Simulation summary

According to DD-r2SCANH with spin-orbit coupling, GeAs4Se8 in F-43m has an offset of the lowest direct gap above the band gap computed with DD-r²SCANH of 0.56 eV.
According to DD-r2SCANH with spin-orbit coupling, CuGaTeSe in I212121 has an offset of the lowest direct gap above the band gap computed with DD-r²SCANH of 0.00 eV.
According to DD-r2SCANH with spin-orbit coupling, Fe4GeC12O12S4 in P-1 has an offset of the lowest direct gap above the band gap computed with DD-r²SCANH of 0.02 eV.
At the DD-r2SCANH with spin-orbit coupling level, BaSi(PO4)2 in C2/m shows an offset of the lowest direct gap above the band gap computed with DD-r²SCANH of 0.08 eV.